Calculated properties

| compound | space group | case | functional | remark | energy of formation [eV per atom] | experimental value |
|---|---|---|---|---|---|---|
| SnTe3 (tin telluride) | P4/mmm | - | revTPSS | - | -0.1 | - |
| Fr4MgP2 (francium magnesium phosphide) | R-3m | - | PBEsol | - | -0.3 | - |
| SnCs2Br4I2 | I4/mmm | - | HSE06 | - | -1.3 | - |
| As3InS6 | Cmc21 | - | r2SCAN | - | -0.2 | - |
| Ni7Ca3SiGe | R-3m | ordered, space group R-3m, 0% unlike pairs | HSE06 | doubtful: it includes the strain energy of another functional's geometry | -0.3 | - |
| Mg-Fe-Pd-Pt compound MgFePdPt | Pmma | ordered, space group Pmma, 75% unlike pairs | PET-OMat-S (machine-learned potential) | - | -0.4 | - |
| HgO (mercury oxide) | P63mc | - | PBEsol | - | -0.3 | HgO (red, Pnma): formation enthalpy -90.8 kJ/mol, or -0.471 eV/atom (298.15 K) |
| Ta5Pd2 | I4/mmm | - | mBEEF | doubtful: it includes the strain energy of another functional's geometry | -0.2 | - |
| ZrTiS2Se2 | P-3m1 | - | SCAN+rVV10 | - | -1.5 | - |
| Y2S2Se | C2/m | - | PBEsol | - | -2.0 | - |
| PbBiPO6 | P312 | - | revTPSS | doubtful: it includes the strain energy of another functional's geometry | -1.3 | - |
| BaS6 (barium sulfide) | C2/c | - | MACE-MPA-0 (machine-learned potential) | - | -0.5 | - |
| Mo2Se3Te | P-6m2 | - | r2SCAN+D3(BJ) | - | -0.6 | - |
| PbZn2S3 (lead zinc sulfide) | P3m1 | - | PBEsol | - | -0.6 | - |
| ScFeGe (scandium iron germanide) | I4/mmm | FM ordering | SOGGA11 | - | -0.7 | - |
| SnTaSTe3 | P3m1 | - | LDA | doubtful: it includes the strain energy of another functional's geometry | -0.3 | - |